Calculated properties

[PBEsol] Ga2Ge2O7 (Fd-3m) (remark: doubtful): hole effective mass (harmonic mean over directions) = 1.545 m0
[PBEsol] Mg₂CdHgTe₄ (magnesium cadmium mercury telluride) (Pm, #6): hole effective mass (harmonic mean over directions) = 0.269 m0, GH = 9.22 GPa, Hill-averaged Young's modulus = 24.03 GPa, maximum zone-centre vibrational frequency of the computational cell = 265.2 1/cm, MgCdTe₂–MgHgTe₂ mixing energy (Amm2 endmembers as reference) = -0.021 meV atom⁻¹, isotropic Poisson ratio (VRH) = 0.304
[r2SCAN] Sc₅Al₂N₇ (scandium aluminum nitride) (R-3m, #166): hole effective mass (harmonic mean over directions) = 0.435 m0
[r2SCAN+rVV10] LuScO3 (P21/m): hole effective mass (harmonic mean over directions) = 1.054 m0
[r2SCAN] Ba₃HfSn₂O₉ (barium hafnium tin oxide) (P-3m1, #164) (remark: doubtful): hole effective mass (harmonic mean over directions) = 1.155 m0
[MS0] C₄F₁₂P₂ (P-1, #2) (remark: doubtful): hole effective mass (harmonic mean over directions) = 3.129 m0
[BLYP] Sr₂BiSbO₆ (R-3, #148): hole effective mass (harmonic mean over directions) = 1.116 m0
[r2SCAN] BaSrLa₄Ca₂O₁₀ (I422, #97): hole effective mass (harmonic mean over directions) = 3.399 m0
[LDA] BaCaPd2O6 (Amm2): hole effective mass (harmonic mean over directions) = 2.378 m0
[SG4] Zn₂GeSiN₄ (Pm, #6) (remark: doubtful): hole effective mass (harmonic mean over directions) = 1.144 m0
[v2-sregTM] Cs₄BeSb₂ (cesium beryllium antimonide) (R-3m, #166): hole effective mass (harmonic mean over directions) = 1.412 m0
[rVV10] PtTeClF (P-1, #2) (remark: doubtful): hole effective mass (harmonic mean over directions) = 1.770 m0
[PBEsol] NaLiCuPS₄ (I-4, #82) (remark: doubtful): hole effective mass (harmonic mean over directions) = 1.442 m0
[AM05] AsInO₃ (Pna2₁, #33) (remark: doubtful): hole effective mass (harmonic mean over directions) = 1.664 m0
[r2SCAN] K₂CaGeO₄ (I-4, #82) (remark: doubtful): hole effective mass (harmonic mean over directions) = 4.679 m0
[optB88-vdW] Sc₂S₂Se (Immm, #71): hole effective mass (harmonic mean over directions) = 0.332 m0
[r2SCAN+D3(BJ)] LuNbS2O2 (C2): hole effective mass (harmonic mean over directions) = 0.781 m0
[GFN1-xTB (tight binding)] GeSi₇C₈ (R3m, #160): hole effective mass (harmonic mean over directions) = 0.979 m0
[LDA] RbLiWO₄ (rubidium lithium tungsten oxide) (I-4, #82) (remark: doubtful): hole effective mass (harmonic mean over directions) = 4.286 m0
[AM05] SnGe₂SiO₈ (Cmmm, #65): hole effective mass (harmonic mean over directions) = 1.375 m0
[r2SCAN] BaAl₂S₄ (barium aluminum sulfide) (Ama2, #40) (remark: doubtful): hole effective mass (harmonic mean over directions) = 1.241 m0
[r2SCAN] Na3VS2Se2 (Cmm2) (remark: doubtful): hole effective mass (harmonic mean over directions) = 4.325 m0
[r2SCAN] CdHgIn₂F₁₀ (cadmium mercury indium fluoride) (P-1, #2) (remark: doubtful): hole effective mass (harmonic mean over directions) = 3.934 m0
[r2SCAN] TaPtAl (F-43m) (remark: doubtful): hole effective mass (harmonic mean over directions) = 0.254 m0